Within HSE06 on r²SCAN geometries, a Zn atom (bonded to 4 O; 2.87 Å from the defect) at interstitial H (charge -1; as H on metal; nearest metals Zn at 1.7 Å, Zn at 1.8 Å, In at 2.7 Å, Zn at 2.7 Å and Zn at 2.9 Å) in amorphous In-Zn oxide (In:Zn = 1:3) (remark: such values missed their lab check; a learned potential made the glass; usually not the lowest form at this charge; the sign means little, as η is near 1) is found to have a QCC C_Q for Zn-67 of -16.1 MHz. Within r2SCAN, an O atom (neighbours Ga at 1.89 Å (which has 5 O), Zn at 1.99 Å (4 O), Zn at 2.06 Å (4 O), Ga at 2.10 Å (5 O); 2.58 Å from the defect) at an O vacancy holding two H (charge +1; as two H on metals; the missing O was bonded to 2 In, 1 Ga and 1 Zn; nearest metals Ga at 2.1 Å, In at 2.2 Å, Zn at 2.3 Å, In at 2.5 Å and Zn at 3.2 Å) in non-crystalline InGaZnO₄ (remark: a learned potential made the glass; the structure isn't a minimum in HSE06; this form is never the stable one in HSE06) is found to have an A_iso(¹⁷O) of -27.0 MHz, a ¹⁷O hyperfine principal value (smallest in magnitude) of -11.9 MHz, a principal value of A(¹⁷O) with the second-largest magnitude of -12.0 MHz and a ¹⁷O HFC tensor principal value of greatest magnitude of -56.9 MHz.